DFT results

1. Y2CuGa (Fm-3m, cubic): HSE bulk modulus 70 GPa
2. MgZr6Sn (P-6m2, hexagonal): PET-OMAD-S (machine-learned potential) bulk modulus 92 GPa
3. MgTl2Te4 (R-3m, rhombohedral): rVV10 bulk modulus 27 GPa
4. wurtzite silicon carbide, starting from the wurtzite structure: r²SCAN bulk modulus 228 GPa [lab value: SiC (phase not stated): bulk modulus 220 GPa (approximate)]
5. SrCu2Al9 (P6/mmm, hexagonal): GGA-PBEsol bulk modulus 73 GPa
6. LiInP (P-3m1, trigonal): PET-MAD-S 1.6 (machine-learned potential) bulk modulus 51 GPa
7. Sc4Zr2Pd5Pt (C2/m, monoclinic): GGA-PBEsol bulk modulus 131 GPa
8. ordered Cd0.75Zn0.25Te (Pm, monoclinic): GGA-PBEsol bulk modulus 43 GPa
9. Nb2RuN (P-6m2, hexagonal): PET-OMat-S (machine-learned potential) bulk modulus 243 GPa
10. InAl2P2As (I-4m2, tetragonal): GGA-PBEsol bulk modulus 75 GPa
11. Ni2CuAl3 (Cmmm): PET-OMat-S (machine-learned potential) bulk modulus 144 GPa
12. Lu6CoRhNi4 (I4/mmm, tetragonal): GGA-PBEsol bulk modulus 111 GPa
13. AgZnSbO4 (I-4): MACE-MPA-0 (machine-learned potential) bulk modulus 44 GPa
14. Cs2AgAs (Cmcm, orthorhombic): PET-OMAD-S (machine-learned potential) bulk modulus 19 GPa
15. KNaZn2P2 (P4mm): GGA-PBEsol bulk modulus 33 GPa
16. Ti2MoGa (Fm-3m): GGA-PBEsol bulk modulus 165 GPa
17. TaTiMoRh (P4mm): GGA-PBEsol bulk modulus 223 GPa
18. SrHfPt (P4/nmm, tetragonal): HSE bulk modulus 55 GPa
19. Zr2TiCu (P4/mmm, tetragonal): LDA bulk modulus 126 GPa
20. Ge3Si7 (R3m): MACE-MPA-0 (machine-learned potential) bulk modulus 82 GPa
21. TiCu2Al3 (Pm, monoclinic): PET-MAD-S 1.6 (machine-learned potential) bulk modulus 108 GPa
22. Zr3SiC (Pm-3m, cubic): r²SCAN bulk modulus 147 GPa
23. ordered CuS0.5Te0.5 (I-42d, tetragonal): GGA-PBEsol bulk modulus 80 GPa
24. ordered KLiCdSe1.5S0.5 (C2, monoclinic): PET-MAD-S 1.6 (machine-learned potential) bulk modulus 24 GPa